{"compound": "zinc-blende BAs", "system": "point defect Mn(i)", "method": "DD-RSH-CAM", "closest manganese–boron distance, charge state +2 [Å]": 2.15, "closest manganese–boron distance, charge state +1 [Å]": 2.11, "closest manganese–boron distance, charge state 0 [Å]": 2.07}